Computed values

1. tetragonal MgTiZn in P4/nmm, tetragonal: PET-OMat-S (machine-learned potential) G_VRH 36.01 GPa, aggregate Young's modulus Y (VRH) 90.82 GPa, C11 88.51 GPa, C12 46.36 GPa, C13 52.93 GPa, C33 89.11 GPa
2. wurtzite CdO in P63mc, started as wurtzite: LDA G_VRH 15.17 GPa, aggregate Young's modulus Y (VRH) 43.57 GPa, C11 152.5 GPa, C12 121.9 GPa, C13 104.5 GPa, C33 107.6 GPa